Simulation summary

formula & symmetry & system & functional & result \\
\hline
La$_3$Y$_2$Rh$_2$ & No. 12 & - & r2SCAN meta-GGA & states at the Fermi level 0.89 per eV per atom \\
Cs$_2$Zn$_2$S$_3$ & No. 12 & - & HSE06 hybrid DFT & calculated least direct gap 3.06 eV; calculated band gap with spin-orbit coupling 3.04 eV \\
Rb$_3$WF$_6$ & No. 128 & - & r2SCAN+U & electron density of states mass 0.32 m_e; effective density of conduction states at 300 K 4.6e+18 per cm³; distance to the next conduction band of its spin 1.46 eV; distance to the conduction bottom of the other spin 0.27 eV; hole mass 34 m_e; hole density of states mass 22 m_e \\
Mg$_5$Ir$_2$ & No. 194 & 193Ir Mössbauer effect & r2SCAN meta-GGA & mean isomer shift against Ir metal 0.75 mm/s \\
NaFe$_2$Cl$_8$ & No. 12 & - & r2SCAN+U+rVV10 & hole mass (along b) 1.4 m_e; hole mass (at 5° from c) 28 m_e \\
C7H8MnO7 & P3221 & - & r2SCAN+rVV10 & electron mass (in the ab plane) 24 m_e \\
PaOAt$_3$ & No. 12 & - & r2SCAN+rVV10 & energy above hull 0.0 meV/atom; density 7.96 g/cm³; formation energy with spin-orbit coupling -1.661 eV/atom \\
CaIn$_2$S$_4$ & No. 74 & - & r2SCAN + SOC & valence spin splitting 0.00 meV; valence spin splitting coefficient α 0.00 eV Å; conduction spin splitting 0.00 meV; conduction spin splitting coefficient α 0.00 eV Å \\